DFT results

With harmonic transition-state theory on optB88-vdW//rev-vdW-DF2, we obtain for the reaction PF* → F* + P* on Si-terminated tetragonal MoSi2(112) (remark: the same calculation in rev-vdW-DF2 missed its lab check on barriers; the surface itself rearranges) a log10 of the backward rate constant in s⁻¹ (300 °C, per site at unit coverages) of -6.7. With r2SCAN with half a core hole, we obtain for an O atom (of a hydroxyl; neighbours Zn at 2.07 Å (which has 5 O), Zn at 2.09 Å (5 O), In at 2.26 Å (7 O); H at 0.988 Å; 0.99 Å from the defect) at interstitial H (charge +1; as a hydroxyl; nearest metals Zn at 2.2 Å, Zn at 2.4 Å, Zn at 2.7 Å, In at 2.7 Å and In at 2.9 Å) in InGaZnO₄ with an amorphous structure (1 eV smearing, energy calibration from the experimental ZnO peak position) (remark: not checked against measurements; a learned potential made the glass) a peak cross-section of the O K-edge absorption (the only peak) of 1.47 Mb. With LAK, we obtain for MnP-type RhSi (remark: not checked against measurements) a ballistic conductance per area (across the (111) plane) of 0.311 ×10¹⁵ S/m² and a ballistic conductance per area (mean over all planes) of 0.254 ×10¹⁵ S/m². With harmonic transition-state theory on RPBE//rev-vdW-DF2, we obtain for the reaction Ti(N(CH3)2)Cl2* → TiCl2* + N(CH3)2* on Si-terminated C54-TiSi2(111) a log10 of the forward rate constant in s⁻¹ (200 °C) of 7.5, a log10 of the forward rate constant in s⁻¹ (300 °C) of 8.4, a log10 of the forward rate constant in s⁻¹ (400 °C) of 9.0 and a log10 of the backward rate constant in s⁻¹ (300 °C, per site at unit coverages) of 10.7. Calculations on O-covered tetragonal WSi₂(112) surface with Si termination (atomic O adlayer) (surface cell area 1.24 nm²) with rev-vdW-DF2 (remark: the surface itself rearranges; may be far too high, as forms that rebuild the surface were set aside) yield a work function (12.1 per nm²) of 5.66 eV, a mean Bader charge per adsorbate (12.1 per nm²) of -1.60 e, a work function (12.9 per nm²) of 5.90 eV, a mean Bader charge per adsorbate (12.9 per nm²) of -1.59 e, a work function (14.5 per nm²) of 6.02 eV and a mean Bader charge per adsorbate (14.5 per nm²) of -1.57 e. Calculations on an O atom (bonded to 1 In and 2 Ga at 1.80 to 2.08 Å) in amorphous In-Ga-Zn oxide (In:Ga:Zn = 1:3:2) (defect-free, quenched sample 4) with HSE06 on r2SCAN geometries (remark: such values missed their lab check; a learned potential made the glass) yield a quadrupole coupling C_Q of ¹⁷O of 5.21 MHz. With r2SCAN molecular dynamics, we obtain for one impact of a neutral 25 eV Cl atom on pristine Cu(111) (normal incidence, impact parameters 0.71 and 1.90 Å to two top-layer Cu atoms, slab at 0 K, depth measured from the topmost host atom, positive inward) (remark: one trajectory, not a mean) a distance from the projectile to its nearest atom (at 37 fs) of 1.78 Å, a distance from the projectile to its nearest atom (at 48.5 fs) of 2.22 Å, a distance from the projectile to its nearest atom (at 70.6 fs) of 2.79 Å, a distance from the projectile to its nearest atom (at 94.6 fs) of 3.19 Å, a distance from the projectile to its nearest atom (at 107.4 fs) of 3.47 Å and a distance from the projectile to its nearest atom (at 134.7 fs) of 4.18 Å. Calculations on the reaction Si-O + H2O → Si-OH + H-O of one molecule with one Si-O bond in amorphous SiOCN network in which 11% of the atoms are hydrogen (simulation cell Si₄₀O₄₀N₁₈C₁₀H₁₄) (representative site, bond length 1.62 Å, first shell of attacked Si: 3 O + 1 N, first shell of leaving O: 2 Si at 120° to the bond, transition-state value) with r2SCAN+rVV10 (remark: the glass is a bond-switching model; the attacked bond doesn't fully break) yield an imaginary wavenumber with the rest of the glass held still of 581 cm-1, a distance from the attacked Si to the leaving O of 1.76 Å, a distance from the attacked Si to the molecule's O of 1.89 Å, a distance from the molecule's O to the transferred H of 1.39 Å and a distance from the leaving O to the transferred H of 1.09 Å. Calculations on the encounter complex for gas-phase conversion of Pt(CH₂CHCH₂)₂ and Zn(C₂H₅)₂ into Pt(CH₂CHCH₂)(C₂H₅) and Zn(CH₂CHCH₂)(C₂H₅) by ligand exchange (singlet state) with ωB97M-V//ωB97X-D3(BJ) (remark: not checked against measurements) yield an enthalpy at 298 K relative to the separated reactants of -32.0 kJ/mol. With r2SCAN+rVV10, we obtain for the reaction O-H* + AlMe2(OiPr) → O-AlMe(OiPr)* + CH4 (first ligand exchange) on hydroxylated m-ZrO₂(001) with 7.5 bridging OH groups per nm² (1.07 nm² surface cell) a Bader charge of the reacting H atom at the transition state of 0.39 e, a Bader charge of the reacting Al atom at the transition state of 2.49 e and a Bader charge of the reacting C atom at the transition state of -0.58 e. With RPBE//rev-vdW-DF2, we obtain for the reaction Cu(hfac)2(g) + 2 [AlI3]2(g) + 4 H2(g) → CuAl2(s) + 2 Al(hfac)I2(g) + 8 HI(g) (hfac: hexafluoroacetylacetonate) (remark: this method missed its lab check, putting depositions too far uphill) an electronic reaction energy of 3.82 eV, a reaction free energy with each gas at 1 bar (200 °C) of 1.41 eV, a reaction free energy with each gas at 1 bar (300 °C) of 0.96 eV and a reaction free energy with each gas at 1 bar (400 °C) of 0.53 eV. Calculations on the reaction NH2* + FC6H4NH2 → C6H5FN* + NH3 on a-Si₃N₄ with 4.3 NH₂/nm² and 4.3 NH/nm² (cell footprint 1.16 nm², gas pressure set to 10 Pa) with transition-state theory on optB88-vdW//r2SCAN+rVV10 (remark: not checked against measurements; its edge-sharing tetrahedra may be unusually reactive; one patch of a glass that a learned potential made; the slab has a lower form; with estimated vibrations) yield a Arrhenius activation energy of desorption of the gaseous product (250 °C) of 0.52 eV and a log10 of the rate constant of desorption of the gaseous product in s⁻¹ (250 °C) of 11.2. Calculations on the gas-phase dissociative ionization e⁻ + CoCl2(NMe3) → CoCl(NMe3) + Cl⁺ + 2 e⁻ with ωB97M-V//ωB97X-D3(BJ) (remark: not checked against measurements) yield a thermochemical threshold energy at 0 K of 16.76 eV. Calculations on gadolinium- and titanium-doped Pca2_1 Hf₀.₅Zr₀.₅O₂ with the two dopants on 12.5% and 6.25% of the cation sites respectively and 3.12% of the O sites vacant for charge compensation (stress-free, Hf₁₃Zr₁₃Gd₄Ti₂O₆₂ SQS supercell, one configuration) with HSE06 (remark: not checked against measurements; the polar phase is strongly distorted) yield a mean optical permittivity of 4.51. Calculations on the point defect Zn_Al in cubic NiAl in Pm3̄m with RPBE on r2SCAN geometries (remark: not checked against measurements) yield a solution energy (against bulk Zn and bulk Al) of 0.81 eV. Calculations on interstitial Ta in wurtzite InN in P63mc (with chemical potentials relative to the elements of -3.05 eV for Ta) with r2SCAN with HSE06 band edges + a hydrogenic model with r2SCAN's band mass (remark: an unsure finite-size correction; a lower state may be missing; not checked against measurements) yield a formation energy with Fermi level at valence band top (charge +4) of 0.63 eV, a formation energy with Fermi level at valence band top (charge +3) of 1.22 eV, a formation energy with Fermi level at valence band top (charge +2) of 1.85 eV, a formation energy with Fermi level at valence band top (charge +1) of 2.50 eV and a formation energy with Fermi level at valence band top (charge 0) of 3.18 eV.